CaSn<sub>2</sub>Bi<sub>2</sub> intermetallic in Cmcm, (001) slab, t<sub>film</sub> = 9.2 Å | SG4 | E<sub>vac</sub> − E<sub>F</sub>: 3.62 eV
HfCoAl<sub>2</sub> intermetallic in Cmcm, (001) slab, t<sub>film</sub> = 13.2 Å | DFT-LDA (remark: doubtful: it includes the strain energy of another functional's geometry) | surface energy per unit area: 2.29 J/m2